Simulation summary

HSE06+D3(BJ) gives an iodine substitutional on sulfur in ZrSn2S6 in P-31m (substituted fraction x = 1/18) (remark: doubtful: it includes the strain energy of another functional's geometry) a substitution energy of 0.23 eV.

r2SCAN+rVV10 gives the (0 1 0) facet of Au2Ag6Sb in Immm (4.3 Å slab) a DOS near E_F (about ±0.2 eV) of 0.335 states/eV per atom.

GGA-PBEsol gives the (10-10) facet of Sr2CaAg6 in P6/mmm (7.1 Å slab) (remark: doubtful) a work function φ of 3.44 eV.

GGA-PBEsol gives the (0 0 1) facet of Pt2Ni in I41/amd (5.7 Å slab) a DOS near E_F (about ±0.2 eV) of 1.622 states/eV per atom, a spin polarization near the Fermi level of -31.82 % and a largest local magnetic moment (spin contribution) of 0.897 μB.

r²SCAN predicts that Zn substituting for Al in AlB2N3 in P63mc (12.5% Zn) (remark: doubtful) has a total magnetization of the cell of 0.360 μB and a largest local magnetic moment (spin contribution) of 0.071 μB.

r2SCAN+SOC predicts that HfNb2WN4 in P-6m2 has a DOS near E_F (about ±0.2 eV) of 0.386 states/eV per atom.

GGA-PBEsol predicts that a neutral vacancy on the hafnium sublattice (10-fold site) in a sheet of Hf3Se2 (20-site supercell) has a work function φ of 4.28 eV.

PET-MAD-S 1.6 (machine-learned potential) predicts that Rh2Pt7 in P-31m (remark: without LO-TO splitting) has a top zone-centre optical mode of 181 cm^-1.

WC gives V8Ga4B3C in R3m (remark: doubtful: it includes the strain energy of another functional's geometry) a mixing energy relative to V2GaC and V2GaB in the R3m structure of -8.131 meV per atom.

r²SCAN gives Nb2MoCo in Fm-3m a Debye temperature Θ_D from the average sound velocity of 408.5 K.

r²SCAN predicts that the (10-10) facet of La3Pt2NiSn3 in P-62m (19.7 Å slab) has a work function φ of 2.77 eV.

GGA-PBEsol predicts that Ta4CN in C2/m has a wavenumber of the lowest-lying optical phonon at the Brillouin zone centre (negative if imaginary) of 116.0 cm^-1.

HSE06 predicts that Y3Sc2AlPN5 in P1 (small pair separation) has a theoretical ε(lowest unoccupied) − ε(highest occupied) of 0.000 eV.

r²SCAN predicts that a sodium substitutional on strontium in SrHgSn in Cmc21 (substituted fraction x = 1/8) has a DOS near E_F (about ±0.4 eV) of 0.169 states/eV per atom.

vdW-DF3-opt1 predicts that the (10-10) facet of HfIrIn in P-62m (8.8 Å slab) has a work function φ of 4.44 eV.

HSE06 predicts that SrCo2Ga3 in Cmcm has a DOS near E_F (about ±0.4 eV) of 0.429 states/eV per atom.

LDA predicts that Pd4Ag2Hg in Immm (remark: doubtful: it includes the strain energy of another functional's geometry) has a mixing energy relative to Pd4Ag3 and Pd4Hg3 in the Immm structure of -2.101 meV per atom.

DD-RSH-CAM predicts that a neutral Ga vacancy (site 1 of 2) in InGa3N4 in Pmm2 (32-atom cell) has a theoretical ε(lowest unoccupied) − ε(highest occupied) of 1.441 eV, a total magnetization of the cell of 3 μB and a largest local magnetic moment (spin contribution) of 0.722 μB.

HSE06 predicts that a sulfur substitutional on oxygen (site 1 of 2) in Na5PuO6 in C2/m (substituted fraction x = 1/18) has a theoretical width of the largest electronic gap close to E_F of 2.551 eV, a theoretical ε(lowest unoccupied) − ε(highest occupied) of 2.551 eV, a total magnetization of the cell of 3 μB and a largest local magnetic moment (spin contribution) of 1.424 μB.

HSE06 predicts that the (1 0 0) facet of Cs2AgAuCl2Br4 in I4/mmm (15.1 Å slab) has a mean NN distance of 2.674 Å, a slab thickness between the outermost nuclei of 15.25 Å and a minimum interatomic distance of 2.347 Å.

r²SCAN gives RhPd2Cu5 in I4/mmm a ΔE_f of -0.03 eV per atom.

GGA-PBEsol predicts that Fe9PtPdNi in Pm has a DOS near E_F (about ±0.4 eV) of 1.268 states/eV per atom, a spin polarization near the Fermi level of -28.03 % and a largest local magnetic moment (spin contribution) of 2.662 μB.

GGA-PBEsol predicts that Ru2Pt2NiAl5 in P4/mmm has a DOS near E_F (about ±0.4 eV) of 0.416 states/eV per atom.

r²SCAN gives In2GaAl3As6 in P1 an a-axis lattice constant of 4.106 Å, a b of 8.222 Å and a unit cell dimension c of 9.200 Å.

GGA-PBEsol gives the (1 0 0) facet of Ir3Se2Te4 in C2/m (9.7 Å slab) a DOS near E_F (about ±0.2 eV) of 0.543 states/eV per atom.

r²SCAN gives a neutral vacancy on the hydrogen sublattice (9-fold site) in BaTiH4 in R-3m (42-site supercell) (remark: doubtful: the cells may differ in a second way, such as a distortion that only some of them made, so their differences needn't come from the stated change) a DOS near E_F (about ±0.4 eV) of 0.309 states/eV per atom.

As measured, Al0.5In0.5N (alloy, wurtzite, P63mc) has an optical gap of 2.56 eV (film, sputtered on sapphire, degenerate n-type 10^20-10^21 cm-3, Burstein-Moss shifted). M05 predicts that a neutral indium-on-aluminum antisite defect (site 1 of 2) in InAlN2 in R3m (32-site supercell) has a theoretical width of the largest electronic gap close to E_F of 2.522 eV and a theoretical ε(lowest unoccupied) − ε(highest occupied) of 2.522 eV.

r²SCAN gives the (1 1 0) facet of VCo2Ga3 in P4/mmm (3.9 Å slab) a DOS near E_F (about ±0.2 eV) of 0.755 states/eV per atom.

r²SCAN predicts that a niobium substitutional on tungsten in VWCr2 in P4/mmm (substituted fraction x = 1/8) has a substitution energy of 0.35 eV.

rev-vdW-DF2 predicts that a manganese substitutional on nickel in PdNiGe in P4/nmm (substituted fraction x = 1/8) (remark: doubtful: it includes the strain energy of another functional's geometry) has a substitution energy of 1.06 eV.

r2SCAN+SOC predicts that SrHfPt in P4/nmm (remark: doubtful: it includes the strain energy of another functional's geometry) has a ΔE_f of -0.80 eV per atom.

GGA-PBEsol gives neutral oxygen in an interstitial position in Cu9Al2Ge in P4/mmm (48-site supercell) a DOS near E_F (about ±0.4 eV) of 0.291 states/eV per atom.